Simulation summary

Compound	Space group	Method	Result
FeB$_{2}$O$_{4}$	I$\bar{4}$2d	r²SCAN+U	formation energy per atom -2.4 eV atom⁻¹
Ba$_{3}$FeS$_{5}$	I4/mcm	r²SCAN+rVV10	density 4.39 g/cm³; energy above the convex hull of competing phases 35 meV/atom; cohesive energy per atom 4.79 eV atom⁻¹; N(E$_{F}$) 0.54 per eV per atom